Within rVV10, C18H14O2Se2 [P-1] (+3% biaxial strain in the (001) plane, other dimensions held) (remark: doubtful) is found to have an electron effective mass of 1.03 electron masses.
Ga₄TeSeS₂ [P1] was studied in rev-vdW-DF2, where its volume equals 25.0 Å³ per atom.
Mg₂SiS₄ [P3̄m1] (uniaxial [112̄0] strain of +2%, laterally clamped) was studied in hybrid DFT (HSE06), where its electron effective mass equals 0.32 electron masses.
D024 TiPt₃ was studied in DFT (r2SCAN), where its density of states within about 0.4 eV of the Fermi level equals 0.500 states/eV per atom.
ZrAuGa [P63/mmc] was studied in PET-OMat-S (machine-learned potential), where its shear modulus (Hill average) equals 47.38 GPa, its Young's modulus (Hill average) equals 125.1 GPa, its elastic constant C11 equals 218.0 GPa, its elastic constant C12 equals 83.82 GPa, its elastic constant C13 equals 93.83 GPa and its elastic constant C33 equals 115.8 GPa.
Mn5GaAl4 [P4/mmm] was studied in DFT (r2SCAN), where its formation energy equals -0.26 eV per atom.
Rb₂CdGeSe₄ [I4̄] (cell parameters taken from K₂CdGeSe₄) was studied in DFT (LDA), where its calculated band gap equals 1.44 eV.
Within PET-OMAD-S (machine-learned potential), Sc4CSeS2 [Imma] (Imma order with 46% unlike pairs) is found to have an energy relative to the Cmmm order of 57.92 meV/atom.